Simulation summary

Compound; Symmetry; Case; Functional; Result
(10-11)-oriented Cr8Ru5 surface; R-3m, #166; 11.8 Å slab; mBEEF; WF 4.4 eV
Ni4Cu3; I4/mmm, #139; -; EAM (force field); "polycrystalline shear modulus in the Voigt-Reuss-Hill approximation 66.66 GPa; E_VRH 176.3 GPa; C11 276.1 GPa; C12 78.53 GPa; C13 142.3 GPa; C33 212.4 GPa"
Zn6S4SeTe; Cm, #8; neutral native Se interstitial (Se_{i}), 36-site supercell; DD-RSH-CAM; "calculated largest gap near E_F 2.581 eV; calculated E_gap (HOMO-LUMO) 2.581 eV"
AuCu4Sn3; Pmm2; neutral Sn-on-Au antisite, 32-atom cell, from the pure elements; DFT-r2SCAN; E_form -0.5 eV